First-principles data

compound	symmetry	case	observed	method	remark	result
KB2TaO6	Pmn21, #31	neutral O vacancy (V_O) (site 3 of 4), 40-atom cell, from the pure elements	-	PBEsol	-	E_f 5.81 eV
In2Al5As4Sb3	Cm, #8	neutral In vacancy (V_In) (next to 3 As and 1 Sb), 42-atom cell, from the pure elements	-	r2SCAN	doubtful	E_f 1.40 eV
SrPtH4(001) slab	Immm, #71	10.5 Å film	-	HSEsol	-	VBM depth below vacuum 6.68 eV
RuIr(10-10) slab	P-3m1, #164	4.7 Å film	-	WC	doubtful: it includes the strain energy of another functional's geometry	surface energy per unit area 2.96 J/m^2
SC16 gallium monoarsenide(001) slab	-	6.9 Å film	GaAs (F-43m): electron affinity 4 eV (clean surface, approximate value)	WC	-	electron affinity 3.86 eV
WMoAl2N4	P3m1	-	-	HSE06	-	computed bandgap energy 0.00 eV
CeMo2CSi2	P4/mmm, #123	Ga at the Si position (Ga_Si), 1 in 8	-	optB86b-vdW	doubtful: it includes the strain energy of another functional's geometry	energy of substitution 0.38 eV
Pt3Ag	P-6m2, #187	neutral Pt vacancy (V_Pt) (next to 3 Ag and 9 Pt), 36-atom cell, Pt-rich	-	PBEsol	doubtful	E_f 1.49 eV
CoI2O6(100) slab	P21, #4	10.8 Å film	-	r²SCAN+rVV10	doubtful: it includes the strain energy of another functional's geometry	surface energy per unit area 0.75 J/m^2
HfRuPtSi2	I-4m2, #119	-	-	PBEsol	-	DOS near E_F (about ±0.4 eV) 0.366 states/eV per atom
NbWMo3(100) slab	I4mm, #107	11.1 Å film	-	HSE06	-	computed bandgap energy 0.00 eV
Y3C	-	(11-20) film, about 7 Å thick	-	SG4	-	DOS near E_F (about ±0.2 eV) 0.981 states/eV per atom
Cr3Si	Pm-3n	Sb substituting for Cr, 1 in 24	-	LDA	-	DOS near E_F (about ±0.4 eV) 0.768 states/eV per atom
Fe9Al2Ga	Immm	-	-	PBEsol	-	average bond length from Al to its 8 closest atoms 2.454 angstrom
KZnAs	P-6m2, #187	P at the As position (P_As), 1 in 12	-	HSE06	-	computed width of the largest electronic gap close to E_F 1.112 eV; computed energy gap between occupied and unoccupied states 1.112 eV
rhombohedral KO3I(11-20) slab	R3m, #160	12.3 Å film	bulk KO3I (P1): optical gap 4.02 eV (single crystal, 298 K, optical absorption edge)	r2SCAN	-	computed bandgap energy 3.48 eV